Calculated properties

Task: estimate the rev-vdW-DF2 result for the reaction CHCCHC* → CHCCC* + H* on Al-terminated θ-CuAl2(001).
Answer: length of the breaking C-H bond in the transition state 1.47 Å, modulus of the imaginary harmonic frequency of the transition structure on a rigid slab 1186 1/cm, net atomic Bader charges summed over the adsorbate in the transition state -3.65 e and ZPE(TS) − ZPE(reactant state) -0.17 eV